First-principles data

r2SCAN meta-GGA predicts that Ba on Hf's site next to Ti on Hf's site in monoclinic HfO2 in P21/c (charge -2, atom: O with 1 Ti at 1.76 Å, 1 Hf at 2.11 Å and 1 Ba at 2.43 Å, 1.8 Å from the defect) has a Bader charge of O (ground state) of -1.17 e and a change in the Bader charge of O (from the perfect crystal) of 0.12 e.

r2SCAN on r2SCAN+rVV10 geometries predicts that a surface O atom (bonded to Si, and to Hf of the adsorbate; 0.3 Å below the adsorbate-free surface's top heavy atom) beside the adsorbed product of the step O-HfCl3* + H → O-HfCl2* + HCl (earlier: HfCl4 binds at O-H and loses Cl as HCl) on hydroxylated α-cristobalite SiO2(101) (single silanols, 4.9 OH/nm²) (coverage 0.61 × 10¹⁴ cm⁻²) (remark: the product may have lower forms) has a Bader charge of O (ground state) of -1.46 e and a Bader charge of O (with the core hole, counting its charge) of -0.83 e.